DFT results

formula & space group & case & functional & remark & magnetization M [μB per atom] \\
\hline
cubic AlNiRuMo & F$\bar{4}$3m, #216 & - & rMS-RPBEl & - & 0.3 \\
tetragonal FeRh$_{2}$Hf & P4/mmm, #123 & - & r²SCAN & not the ground state & 0.9 \\
cubic AlMoMnW & F$\bar{4}$3m, #216 & - & GGA-PBEsol & - & 0.5 \\
cubic ZrMnF$_{6}$ & - & -0.5% biaxial strain in the (001) plane & r²SCAN & - & 0.6 \\
tetragonal ZnFe$_{6}$Ge & P4/mmm, #123 & - & GGA-PBEsol & - & 1.7 \\
Ba2TiMnSe6 & P-3m1 & +2.25% biaxial strain in the (0001) plane & GGA-PBEsol & not the ground state & 0.3 \\
rhombohedral ScSbNi$_{2}$O$_{6}$ & R3, #146 & - & PBEsol+SOC & not the ground state & 0.4 \\
orthorhombic PtNO$_{2}$F$_{6}$ & Cmmm, #65 & at 3 GPa & HSE06+D3(BJ) & - & 0.1 \\
tetragonal VGeO$_{4}$ & I$\bar{4}$, #82 & -1% uniaxial strain along [001] & r²SCAN & - & 0.2 \\
orthorhombic CuGeO$_{3}$ & Pmma, #51 & +1% biaxial strain in the (001) plane & DFT-LDA & not the ground state & 0.0 \\
orthorhombic Co$_{5}$As & Cmmm, #65 & - & r²SCAN & - & 1.4 \\
Cu2Co2PtNi & P4/mmm & - & AM05 & - & 0.7 \\